Calculated properties

wurtsalt ZrZnN$_2$ (No. 156) (temperature: 300) was studied in HSE06, where its κ$_L$ along the highest-κ$_L$ direction (BTE, HSE06, 300 K) equals 9.47 W/m-K, its mean lattice contribution to the thermal conductivity at 300 K with all elements monoisotopic (Boltzmann equation, HSE06) equals 9.49 W/m-K, its four-phonon scattering rate normalized to the total rate for heat-carrying phonons at 300 K (BTE at the HSE06 level) equals 9.0 %, its Λ$_{50}$ at 300 K (phonon BTE, HSE06) equals 23.1 nm, its κ$_{lat}$ (a axis, 300 K, HSE06 BTE) equals 9.47 W/m-K and its κ$_{ph}$,b (300 K, HSE06 BTE) equals 9.47 W/m-K.
In the lab, MnF2 (P42/mnm) shows a thermal conductivity of 7.7 W/(m K) (single crystal, along a, 300 K). Within HSE06, rutile MnF$_2$ (temperature: 300) (remark: without scattering by spins) is found to have a κ$_L$ along the highest-κ$_L$ direction (BTE, HSE06, 300 K) of 9.50 W/m-K, a mean lattice contribution to the thermal conductivity at 300 K with all elements monoisotopic (Boltzmann equation, HSE06) of 7.50 W/m-K, a κ$_{lat}$ (a axis, 300 K, HSE06 BTE) of 6.49 W/m-K, a κ$_{ph}$,b (300 K, HSE06 BTE) of 6.49 W/m-K and a c-axis κ$_l$ at T = 300 K obtained by solving the BTE at the HSE06 level of 9.50 W/m-K.
rhombohedral BiLuTe$_3$ (No. 160) (temperature: 300) was studied in HSE06+D3, where its κ$_L$ along the highest-κ$_L$ direction (BTE, HSE06, 300 K) equals 3.27 W/m-K, its mean lattice contribution to the thermal conductivity at 300 K with all elements monoisotopic (Boltzmann equation, HSE06) equals 2.79 W/m-K, its four-phonon scattering rate normalized to the total rate for heat-carrying phonons at 300 K (BTE at the HSE06 level) equals 6.8 %, its Λ$_{50}$ at 300 K (phonon BTE, HSE06) equals 37.4 nm, its κ$_{lat}$ (a axis, 300 K, HSE06 BTE) equals 3.27 W/m-K and its κ$_{ph}$,b (300 K, HSE06 BTE) equals 3.27 W/m-K.
BiP5 (P21) (temperature: 300) was studied in HSE06, where its κ$_L$ along the highest-κ$_L$ direction (BTE, HSE06, 300 K) equals 4.10 W/m-K, its mean lattice contribution to the thermal conductivity at 300 K with all elements monoisotopic (Boltzmann equation, HSE06) equals 3.00 W/m-K, its four-phonon scattering rate normalized to the total rate for heat-carrying phonons at 300 K (BTE at the HSE06 level) equals 8.0 %, its Λ$_{50}$ at 300 K (phonon BTE, HSE06) equals 45.9 nm, its κ$_{lat}$ (a axis, 300 K, HSE06 BTE) equals 2.09 W/m-K and its κ$_{ph}$,b (300 K, HSE06 BTE) equals 4.10 W/m-K.